Calculated properties

Formula  Case  Functional  Remark  Incorporation energy of Y from bixbyite Y2O3 and H2O, with monoclinic HfO2 as by-product [eV per Y]  Magnitude of the change in the vacuum-level step ΔE_vac due to doping [eV]
a free-standing (101) film of 6 cation layers cut from tetragonal (P42/nmc) Hf0.5Zr0.5O2  indexed on a 3.6 × 3.6 × 5.2 Å cell, Hf and Zr in alternate planes, bare, doped with 1 Y for Hf and 1 interstitial H per 45 Å² cell, dopants in the middle layers  r2SCAN on r2SCAN+rVV10 geometries  not checked against measurements; the doped film is only metastable  0.276  0.16